Task: estimate the MACE-MPA-0+D3(BJ) (machine-learned potential) result for RbNa2SbO4 (I-42m).
Answer: formation enthalpy -1.80 eV per atom